{"compound": "monoclinic GaTe(201̄) covered by tetragonal Mo₂N(101)", "method": "r2SCAN+rVV10", "remark": "this method failed a lab check: work of separation", "W_sep [J m-2]": 1.94}
{"compound": "EuAu₄Si₂", "space_group": "Cmmm, #65", "method": "r²SCAN", "calculated band-gap energy [eV]": 0.00}
{"compound": "Fm-3m ScS(100) on Fm-3m SrO(100)", "method": "r2SCAN+rVV10 with HSE06 band edges", "remark": "this method failed a lab check: a barrier's change between two metals on one substrate", "Schottky barrier Φn [eV]": -0.0539, "Schottky barrier Φp [eV]": 4.83}
{"compound": "cubic Si(111) covered by tetragonal CuInS₂(101), lattice match 3", "method": "r2SCAN+rVV10", "shortest nearest-neighbour distance across the interface [Å]": 2.19}
{"compound": "tetragonal Mo₅Ge₃(110)/orthorhombic SrH₂(100)", "method": "r2SCAN+rVV10 with HSE06 band edges", "remark": "this method failed a lab check: a barrier's change between two metals on one substrate", "Schottky barrier Φn [eV]": 1.57, "Schottky barrier Φp [eV]": 2.64}
{"compound": "Co(0001)–PbWO₄(101) interface", "method": "r2SCAN+rVV10", "equilibrium interfacial distance d0 [Å]": 2.13}
{"compound": "Fe(100)/single-layer MoSe₂ junction", "method": "r2SCAN+rVV10", "unrelaxed W_sep [J m-2]": 1.12, "monolayer–substrate separation [Å]": 2.44, "contact work function [eV]": 3.84, "vacuum level change (sheet-covered minus bare surface) [eV]": 0.482}
{"compound": "cubic SrTiO₃(100) covered by hexagonal CuS(0001)", "method": "r2SCAN+rVV10", "remark": "this method failed a lab check: work of separation", "W_sep [J m-2]": 0.832}
{"compound": "MoSi₂/InGaP₂(001) Schottky contact", "method": "r²SCAN", "specific interfacial energy [J m-2]": 1.71}
{"compound": "cubic LaTe(100)/trigonal Sm₂O₂S(0001)", "method": "r2SCAN+rVV10 with HSE06 band edges", "remark": "this method failed a lab check: a barrier's change between two metals on one substrate; 4f levels left out", "Schottky barrier Φn [eV]": 0.654, "Schottky barrier Φp [eV]": 3.28}
{"compound": "D03 Fe₃Si(100) covered by face-centered cubic Al(100), lattice match 4", "method": "r2SCAN+rVV10", "W_sep [J m-2]": 4.10, "shortest nearest-neighbour distance across the interface [Å]": 2.47, "work function difference (film minus the substrate) [eV]": 0.104}
{"compound": "cubic LaTe(100)/chalcopyrite CuBS₂(110)", "method": "r2SCAN+rVV10 with HSE06 band edges", "remark": "this method failed a lab check: a barrier's change between two metals on one substrate", "Schottky barrier Φn [eV]": 0.847, "Schottky barrier Φp [eV]": 1.89}
{"compound": "HgNb6Te8", "space_group": "P-3", "method": "r²SCAN", "formation enthalpy [eV/atom]": -0.52}
{"compound": "rhombohedral Al₂O₃(011̄2) covered by tetragonal WSi₂(110), lattice match 2", "method": "r2SCAN+rVV10", "remark": "this method failed a lab check: work of separation", "W_sep [J m-2]": 1.27}
{"compound": "TiSi/Si(001) Schottky contact, with segregated Li", "method": "r2SCAN with HSE06 band edges", "remark": "this method failed a lab check: a barrier's change on adding atoms", "Schottky barrier Φn [eV]": 0.343, "Schottky barrier Φp [eV]": 0.776}
{"compound": "AuCu3-type YSn₃", "space_group": "Pm3̄m, #221", "method": "r²SCAN", "r²SCAN work of adhesion Wad with MgO(001) [J m-2]": 0.35, "wetting ratio on MgO(001) (r2SCAN)": 0.29}
{"compound": "Fm-3m Pb(111) on Fm-3m SnF3(111)", "method": "r2SCAN+rVV10", "remark": "this method failed a lab check: work of separation", "W_sep [J m-2]": 0.318}
{"compound": "P63/mmc LiO(0001) on Pn-3m Cu2O(111)", "method": "r2SCAN+rVV10", "W_sep [J m-2]": 1.46, "shortest nearest-neighbour distance across the interface [Å]": 1.77, "potential step due to the interface dipole [eV]": -2.35}
{"compound": "P63/mmc Hf3Al3C5(0001) on Pm-3n V3Si(111)", "method": "r2SCAN+rVV10", "W_sep [J m-2]": 3.95, "shortest nearest-neighbour distance across the interface [Å]": 2.33, "work function difference (film minus the substrate) [eV]": -0.584}
{"compound": "orthorhombic AlO₂H(100) on tetragonal CuInSe₂(101)", "method": "r2SCAN+rVV10 with HSE06 band edges", "barrier height for holes going from the film to the substrate [eV]": -2.77, "barrier height for electrons going from the substrate to the film [eV]": 4.34}
{"compound": "Fm-3m LiF(100) on I4/mmm Sr3Ti2O7(001)", "method": "r2SCAN+rVV10", "W_sep [J m-2]": 0.676, "shortest nearest-neighbour distance across the interface [Å]": 1.93, "potential step due to the interface dipole [eV]": 0.782}
{"compound": "B1 HoAs(100)/monoclinic Y₂SiO₅(101̄)", "method": "r2SCAN+rVV10 with HSE06 band edges", "remark": "this method failed a lab check: a barrier's change between two metals on one substrate; 4f levels left out", "Schottky barrier Φn [eV]": 2.29, "Schottky barrier Φp [eV]": 4.27}
{"compound": "F-43m CdSe(110) on Pnma LaLuO3(001)", "method": "r2SCAN+rVV10", "W_sep [J m-2]": 1.17, "shortest nearest-neighbour distance across the interface [Å]": 2.17, "potential step due to the interface dipole [eV]": 1.01}
{"compound": "Cmce LaOS(201) on I-42m Cu2CdGeTe4(001)", "method": "r2SCAN+rVV10 with HSE06 band edges", "barrier height for holes going from the film to the substrate [eV]": -0.349, "barrier height for electrons going from the substrate to the film [eV]": 1.64}